At the PBEsol on r2SCAN+rVV10 geometries level, CaTiO3 with the perovskite structure ((110) film at 0% biaxial strain, space group P-1, pseudocubic axes a ≤ b) (remark: not checked against measurements) shows an average a-axis dynamical effective charge of calcium of 2.42 e, an average Ca Born charge Z* parallel to b of 2.45 e, a mean Z*_cc(Ca) of 2.45 e, an average a-axis dynamical effective charge of titanium of 7.01 e, an average Ti Born charge Z* parallel to b of 6.97 e and a mean Z*_cc(Ti) of 6.98 e.